a (010)-oriented BaHf2O5 surface (space group C2/m) (outermost layer BaHf2O5, subsurface BaHf2O5, from the bulk band edges) was studied in DFT-r2SCAN, where its electron affinity χ equals 1.06 eV.
a (101)-oriented MgGa2SnAs4 surface (space group I-42m) (outermost layer As, subsurface Ga, As and Mg, from the bulk band edges) was studied in DFT-HSE06, where its ionization energy equals 5.52 eV.
Within DD-RSH-CAM, Bi on Ga's site in zinc-blende GaAs (space group F-43m) (remark: further charges may be stable) is found to have a full width at half maximum of the emission band at 300 K for hole capture at charge 0 of 0.23 eV.
Within DFT-r2SCAN, a (11-20)-oriented Chevrel-phase Mo3Se4 surface (outermost layer Se, subsurface Se) is found to have a work function φ of 5.39 eV.
Within DFT-HSE06, La on Sr's site in SrCa3O4 (space group Pm-3m) is found to have a donor level (1+/0) above Ev of 5.00 eV and a donor level (1+/0) below Ec of 0.03 eV.
The point defect C_O in PbFCl-type neodymium oxychloride was studied in r²SCAN with HSE06 band edges (remark: further charges may be stable; 4f levels left out), where its donor level (1+/0) above Ev equals 3.38 eV, its donor level (1+/0) below Ec equals 2.69 eV, its acceptor level (0/1-) above Ev equals 3.45 eV, its acceptor level (0/1-) below Ec equals 2.62 eV, its double acceptor level (1-/2-) above Ev equals 3.99 eV and its double acceptor level (1-/2-) below Ec equals 2.07 eV.
In experiments on Bi2O3 (α, monoclinic, P21/c), the band gap is 2.8 eV. In experiments on Bi2O3 (β, tetragonal, P-421c), the band gap is 2.58 eV. Within DFT-r2SCAN, ε-Bi2O3 (space group Pccn) is found to have a theoretical minimum direct energy gap of 2.70 eV and a theoretical SOC-corrected band gap of 2.61 eV.
A neutral Ru vacancy in Sr3Ru2O7 (space group I4/mmm) (Ru-rich) was studied in DFT-r2SCAN, where its formation energy equals 1.38 eV.
Within DFT-r2SCAN, a (111)-oriented Mn7Pd9 surface (space group I4/mmm) (outermost layer Mn7Pd9, subsurface Mn7Pd9) is found to have a mean tensile surface stress (τ11 + τ22)/2 of 1.2 N/m.
The point defect H_i in rock-salt potassium hydride was studied in r²SCAN with HSE06 band edges (remark: further charges may be stable), where its transition level (1+/1-) above Ev equals 3.03 eV and its transition level (1+/1-) below Ec equals 1.46 eV.
Within r²SCAN+rVV10 with HSE06 band edges, the point defect V_S in Mo3Se4S2 (space group P3m1) (on the 1b lattice site, (x, y, z) = (1/3, 2/3, 0.27)) is found to have an acceptor level (0/1-) above Ev of 0.71 eV and an acceptor level (0/1-) below Ec of 0.15 eV.
Within DFT-HSE06, the F_O-V_O associate in rutile titanium dioxide (space group P4_2/mnm) (remark: sensitive to the host's soft mode; F_O–v_O(+3) may not be converged) is found to have a transition level (3+/1+) above Ev of 3.14 eV and a transition level (3+/1+) below Ec of 0.25 eV.
Within DFT-r2SCAN, a (103)-oriented AgCuAl2S4 surface (space group I-42m) (outermost layer half a plane of Ag, subsurface S, from the bulk band edges) is found to have an ionization energy of 5.40 eV.
The S_Si-Sb_Si associate in diamond cubic silicon (space group Fd-3m) was studied in DFT-HSE06, where its binding energy Eb for p-type limit, EF = Ev (> 0 is attractive) equals -0.41 eV, its binding energy Eb for EF = Ev + Eg/2 (> 0 is attractive) equals 0.70 eV, its binding energy Eb for n-type limit, EF = Ec (> 0 is attractive) equals 1.12 eV and its binding energy Eb for neutral pair from neutral constituents (> 0 is attractive) equals 1.12 eV.
a (110)-oriented Hf7ZrO16 surface (space group P1) (outermost layer 4 O, subsurface 2 O and 2 Hf and, on the other side, outermost layer 4 O, subsurface 2 O and HfZr) was studied in DFT-r2SCAN, where its mean surface energy γ equals 1.78 J m-2, its energy of occupied surface states above the valence band maximum equals 0.48 eV, its onset of empty surface states below the bulk CB edge equals 0.13 eV and its mean direction-averaged surface stress (tensile positive) equals -0.7 N/m.
Within r²SCAN+U+rVV10, W2O3I4 (space group P2/m) is found to have a bulk interlayer spacing of 8.21 Å and a d_min (interlayer, atom to atom) of 3.96 Å.
A self-trapped hole in SrAgAsO4 (space group Cmcm) was studied in DFT-r2SCAN, where its self-trapping energy equals 0.76 eV, its level position above the VBM equals 2.05 eV, its lattice deformation energy equals 1.29 eV and its barrier height for site-to-site hopping equals 0.43 eV.
The point defect H_i in lead bromide iodide (space group Pnma) was studied in DFT-HSE06, where its transition level (1+/1-) above Ev equals 2.07 eV and its transition level (1+/1-) below Ec equals 1.19 eV.
Within r²SCAN+rVV10, the neutral point defect V_Rb in RbYGeSe3 (space group P2_1/m) (rubidium chemical potential at its upper limit) is found to have a formation energy of 3.24 eV.
Within DFT-r2SCAN, a (010)-oriented RbLiF2 surface (space group C2/c) (outermost layer 2 Rb, subsurface F) is found to have an energy of occupied surface states above the valence band maximum of 0.20 eV and a mean tensile surface stress (τ11 + τ22)/2 of 0.3 N/m.
The (100) surface of BaGe(AsO4)2 (space group C2/m) (ending in O over O and As) was studied in DFT-r2SCAN, where its energy of occupied surface states above the valence band maximum equals 1.13 eV and its mean tensile surface stress (τ11 + τ22)/2 equals 0.9 N/m.
Within DFT-r2SCAN, the (210) face of baryte (barium sulfate) (outermost layer O, subsurface O and BaSO2) is found to have a surface energy σ of 0.41 J m-2.
a (101)-oriented Nd4Ni3O8 surface (space group I4/mmm) (outermost layer NiO, subsurface NiO and O, from the bulk band edges) was studied in r²SCAN+U (remark: 4f levels left out), where its electron affinity χ equals 3.32 eV.
O vacancy in thortveitite (Sc2Si2O7) (space group C2/m) (site 2c at 0 0 0.5, in the growth that favours it most) was studied in r²SCAN with HSE06 band edges (remark: further charges may be stable), where its ΔHf (EF = E_VBM + Eg/2) equals -0.30 eV.
Experimentally, ZrAl3 (phase not stated) has a work function of 3.31 eV (1400 K, approximate). Within DFT-r2SCAN, the (110) surface of L12 ZrAl3 (space group Pm-3m) (ending in ZrAl over 2 Al) is found to have a work function φ of 3.92 eV.
a (10-10)-oriented PrPt4B surface (space group P6/mmm) (outermost layer Pr2Pt2, subsurface PtB and, on the other side, outermost layer PtB, subsurface 4 Pt) was studied in DFT-r2SCAN, where its mean surface energy γ equals 1.61 J m-2 and its mean direction-averaged surface stress (tensile positive) equals 2.2 N/m.
Within DFT-r2SCAN, the neutral point defect Va_V in fingerite (Cu11V6O26) (under V-rich conditions, 2i site with fractional coordinates 0.43, 0.09, 0.25) is found to have a formation energy before geometry optimization of 15.11 eV and a change in net magnetisation of 3 μ_B.
Within PBE0, the Al_Zn-N_O associate in IGZO (space group P2/m) (chemically ordered alloy) is found to have a binding energy Eb for (Al_Zn-N_O)^{•} from Al_Zn^{•} + N_O^{×} (> 0 is attractive) of -0.02 eV and a binding energy Eb for (Al_Zn-N_O)^{×} from Al_Zn^{•} + N_O′ (> 0 is attractive) of 0.77 eV.
Within DFT-r2SCAN, a (11-1)-oriented Ba4ErRu3O12 surface (space group Cm) (outermost layer BaO, subsurface BaO3) is found to have a surface energy σ of 1.08 J m-2.
a (111)-oriented SrRh2B2 surface (space group Fddd) (outermost layer Sr, subsurface B) was studied in DFT-r2SCAN, where its shift of the outer Sr atoms toward the vacuum, relative to the slab midplane equals 0.12 Å.
A random substitutional alloy of CuBS₁.₂₅Se₀.₇₅ (space group I-42d) was studied in DFT-HSE06, where its theoretical SOC-corrected band gap equals 2.49 eV and its theoretical bowing constant of the band gap equals 0.51 eV.
Within DFT-r2SCAN, the (100) surface of ZnAl4O7 (space group C2/c) (ending in half a plane of ZnO over AlO2, from the bulk band edges) is found to have an electron affinity χ of 2.89 eV.